First-principles data

We ran LDA on the point defect Mn(Cr) in Na3CrH6 (R-3) (1 in 7) (remark: doubtful: it includes the strain energy of another functional's geometry) and found that its substitutional energy is 0.09 eV. When P substituting for Se (site 2 of 2) in La8GeSe7 (I4/mmm) (1 in 14) is calculated with BEEF-vdW (remark: doubtful: it includes the strain energy of another functional's geometry), the substitutional energy is 0.46 eV. When the point defect Hg(In) in TiAl3-type Pd3In (I4/mmm) (1 in 8) is calculated with r2SCAN+SOC (remark: doubtful: it includes the strain energy of another functional's geometry), the substitutional energy is 1.13 eV. When the point defect Cl(S) (site 6 of 7) in GeSb4S7 (P2_1/m) (1 in 28) is calculated with MACE-MPA-0 (machine-learned potential) (remark: doubtful: it includes the strain energy of another functional's geometry), the substitutional energy is -0.57 eV. When H substituting for O in Ba2ZrRuO6 (I4/mmm) (1 in 18) is calculated with PBEsol, the substitutional energy is 3.20 eV. We ran PBEsol on Fe substituting for Cu (next to 8 Cu and 4 Rh) in RhNiCu6 (P4/mmm) (1 in 24) and found that its substitutional energy is -0.22 eV. We ran HSE06 on the point defect Zr(Hf) in HfAsP (P4/nmm) (1 in 8) (remark: doubtful: the cells may differ in a second way, such as a distortion that only some of them made, so their differences needn't come from the stated change) and found that its substitutional energy is -0.33 eV. We ran r2SCAN on the point defect C(P) (site 1 of 3) in Ta5NbAs3P3 (P3m1) (1 in 9) and found that its substitutional energy is 2.25 eV. When the point defect Ti(Sc) in ScZr3Co8 (R3m) (1 in 4) is calculated with r2SCAN+SOC (remark: doubtful: it includes the strain energy of another functional's geometry), the substitutional energy is 0.15 eV. We ran r2SCAN on the point defect Zn(Ag) in Au6Ag (P4/mmm) (1 in 4) (remark: doubtful) and found that its substitutional energy is -0.31 eV. When the point defect C(P) in IrPTe (P2_1/c) (1 in 8) is calculated with r2SCAN, the substitutional energy is 4.39 eV. When the point defect Si(Al) (site 1 of 4) in Al7P6As (Imm2) (1 in 14) is calculated with HSE06 (remark: doubtful: it includes the strain energy of another functional's geometry), the substitutional energy is 2.14 eV. When the point defect Bi(Si) in La3CuSiS7 (P6_3) (1 in 4) is calculated with r2SCAN, the substitutional energy is 3.43 eV. When B substituting for Al in chalcopyrite AgAlS2 (I-42d) (1 in 10) is calculated with MACE-MPA-0+D3(BJ) (machine-learned potential), the substitutional energy is 2.19 eV. When the point defect Ga(Cu) in stannite Cu2CdGeSe4 (1 in 8) is calculated with PBEsol, the substitutional energy is 0.65 eV. We ran OFR2 on the point defect Pd(Sb) in SnSb2Te4 (R-3m) (1 in 8) (remark: doubtful: it includes the strain energy of another functional's geometry) and found that its substitutional energy is 0.33 eV. When the point defect Mn(Ni) (next to 8 Al, 5 Ni and 1 Ru) in RuCo2Ni3Al6 (Pmm2) (1 in 6) is calculated with PBEsol, the substitutional energy is 1.07 eV. When the point defect Sn(Mg) (next to 3 Mg, 1 Pd and 3 Rh) in Mg6Rh2Pd (P-3m1) (1 in 24) is calculated with r2SCAN+D3(BJ), the substitutional energy is -0.30 eV. We ran vdW-DF2 on Pb substituting for In (site 1 of 5) in Cu11In9 (P2/m) (1 in 18) (remark: doubtful: it includes the strain energy of another functional's geometry) and found that its substitutional energy is 0.40 eV. We ran r2SCAN+SOC on a vanadium atom occupying a niobium lattice site in Zr3Nb2MoN6 (P-6m2) (1 in 8) (remark: doubtful: it includes the strain energy of another functional's geometry) and found that its substitutional energy is 0.80 eV. We ran BEEF-vdW on Ir substituting for Au in A15 Ta3Au (Pm-3n) (1 in 8) and found that its substitutional energy is -1.96 eV. We ran HSE06 on the point defect In(Ti) (12-fold site) in Ti5Se4 (I4/m) (1 in 15) and found that its substitutional energy is 2.16 eV. When the point defect Cl(S) (site 3 of 3) in a sheet of ordered PtS1.5Se0.5 (1 in 18) is calculated with r2SCAN+D3(BJ), the substitutional energy is 0.77 eV. When the point defect Fe(Cr) in MgCrF6 (R-3) (1 in 4) is calculated with r2SCAN (remark: doubtful), the substitutional energy is 3.08 eV. When the point defect Hg(Al) in Pt2PdAl (P4/mbm) (1 in 8) is calculated with LDA (remark: doubtful: it includes the strain energy of another functional's geometry), the substitutional energy is 2.99 eV. When the point defect Sn(Zr) in scheelite-type ZrSiO4 (1 in 8) is calculated with PBEsol, the substitutional energy is 6.22 eV. When the point defect Pb(Al) in orthorhombic AgAlO2 (1 in 8) is calculated with PBEsol, the substitutional energy is 6.34 eV. When the point defect Cs(Ba) in BaMgLaRuO6 (I-4) (1 in 4) is calculated with r2SCAN (remark: not the ground state), the substitutional energy is 5.51 eV. When Tl substituting for Sn in SnGaF5 (C2/c) (1 in 4) is calculated with PBEsol, the substitutional energy is 1.71 eV. We ran r2SCAN on the point defect Li(Zn) in cubic Zn3N2 (1 in 24) and found that its substitutional energy is -0.40 eV. We ran r2SCAN+rVV10 on Ni substituting for Si in B20 CoSi (P213) (1 in 16) and found that its substitutional energy is 1.59 eV. When the point defect Pb(Bi) in Y4GeBiSe2 (P2/m) (1 in 4) is calculated with LDA (remark: doubtful: it includes the strain energy of another functional's geometry), the substitutional energy is 0.78 eV.